We ran HSE06 on CdLaZnIn2 (I4mm) and found that its calculated band gap is 0.00 eV.

When ScPdNi4 (F-43m) (+3% uniaxial strain along [110], other dimensions held) is calculated with r2SCAN, the calculated band gap is 0.00 eV.

We ran BLYP on TiPtCu4 (F-43m) and found that its calculated band gap is 0.00 eV.

When GaAl4AsSb4 (R3m) ((0001) in-plane biaxial strain of -3%) is calculated with PBEsol, the calculated band gap is 0.00 eV.

We ran PBEsol on NbOsRh2 (C2/m) and found that its calculated band gap is 0.00 eV.

When Cs2Ca2AsP (P4mm) is calculated with DD-r2SCANH, the calculated band gap is 2.76 eV.

We ran r2SCAN on La2Au (R-3m) and found that its calculated band gap is 0.00 eV.

When Fe4CoNi (P2/m) is calculated with HSE12s, the calculated band gap is 0.00 eV.

When Ga2Ge2O7 (C2/m) (cell parameters taken from Sc2Ge2O7) is calculated with HSE06, the calculated band gap is 3.44 eV.

We ran RS-DDH on MgZn2Cl6 (C2/m) and found that its calculated band gap is 7.25 eV.

When Au2CuPSe4 (I-4) is calculated with r2SCAN, the calculated band gap is 0.00 eV.

We ran PBEsol on LaIr2B2N (Fmmm) and found that its calculated band gap is 0.00 eV.

Measurements on unstrained SnO2 (P42/mnm) find a band gap of 3.6 eV (bulk). When SnO2 (Pbca) (+1% biaxial strain in the (001) plane) is calculated with CAM-B3LYP (remark: doubtful: this method may have relaxed the cell to another structure than the given one), the calculated band gap is 5.38 eV.

We ran r2SCAN+rVV10 on Ge4SnSSe4 (R3m) (uniaxial strain ε = +2.25% along [1-100]) and found that its calculated band gap is 0.29 eV.

We ran rVV10 on AsNS2F6 (C2/m) (1.5 GPa) and found that its calculated band gap is 2.18 eV.

When FrCsPb2F6 (Fm-3m) is calculated with r2SCAN, the calculated band gap is 3.22 eV.